According to GLLB-SC, a two-dimensional crystal of HgPF6Br (#1) (thickness of 2 layers) has an electron effective mass m* of 0.55 m0.

At the N12-SX level, Ca2MgSbBi (Cmc21) shows an electron effective mass m* of 0.27 m0.

According to DFT-PBEsol, Na2Te2AsPO10 (#1) (remark: doubtful) has an electron effective mass m* of 1.41 m0.

At the M11-L level, Cd2Si2P3As (#5) shows an electron effective mass m* of 0.36 m0.

According to DFT-r2SCAN, Li4SO3H4 (#6) has an electron effective mass m* of 0.53 m0.

At the DFT-r2SCAN level, K2CdCl4 (C2/m) shows an electron effective mass m* of 0.46 m0.

At the r2SCAN+rVV10 level, Cu2ZrSSeTe (#12) shows an electron effective mass m* of 0.97 m0.

At the DFT-r2SCAN level, Ir4BiAs3S4 (#146) shows an electron effective mass m* of 0.81 m0.

According to DFT-PBEsol, Mg3CdTi4N8 (#1) has an electron effective mass m* of 1.10 m0.

At the HISS level, Sn3As2S6 (#147) (remark: doubtful) shows an electron effective mass m* of 0.39 m0.

At the rVV10 level, BiSb3P4S4 (#1) (remark: doubtful) shows an electron effective mass m* of 0.31 m0.

According to HSE06+D3, SiBiTe3 (#148) has an electron effective mass m* of 0.15 m0.

At the MS1 level, Cd4SeSTe2 (Pm) shows an electron effective mass m* of 0.08 m0.

According to DFT-PBEsol, Be6Mn8Si6O24SeS (#195) (remark: not the ground state; doubtful: two programs disagree under PBEsol) has an electron effective mass m* of 1.01 m0.

At the DFT-r2SCAN level, Rb2Al2As2O (#2) shows an electron effective mass m* of 0.36 m0.

At the r2SCAN+D3(BJ)-ATM+SOC level, YSI (Pmmn) (remark: doubtful) shows an electron effective mass m* of 0.74 m0.